[r2SCAN molecular dynamics] initially bare monoclinic HfO2(-111), then modified (added HCl: 0.8 per nm²), recoil ejection of HfCl from the surface, kick along the outward normal to the group HfCl as a whole with ligands that it shared with its neighbours, which has 6 Hf-O and 2 Cl-Hf bonds to the surface and whose Hf lies 1.82 Å below the highest atom, 1.31 nm² cell at 0 K, one trajectory after a recoil of 22.91 eV, the departing fragment being the kicked atoms with any ligands that hung on them, less any that have broken away: E⊥ of the departing fragment at 11.8 fs = 20.67 eV, E⊥ of the departing fragment at 23.8 fs = 17.33 eV, E⊥ of the departing fragment at 37.3 fs = 14.03 eV, E⊥ of the departing fragment at 52.3 fs = 11.15 eV, E⊥ of the departing fragment at 68.8 fs = 8.46 eV, E⊥ of the departing fragment at 88.3 fs = 5.77 eV
[r2SCAN molecular dynamics] hydroxylated α-Al2O3(0001), with 15.3 bridging OH per nm², then modified (OH replaced by Cl: 15.3 per nm²), recoil ejection of Al2Cl5 from the surface, kick along the outward normal to the group Al2Cl5 as a whole, which has 2 Al-Cl bonds to the surface and whose Al lies 1.71 Å below the highest atom, 1.37 nm² cell at 0 K, one trajectory after a recoil of 3.395 eV, the departing fragment being the kicked atoms with any ligands that hung on them, less any that have broken away: E⊥ of the departing fragment at 764.02 fs = 0.28 eV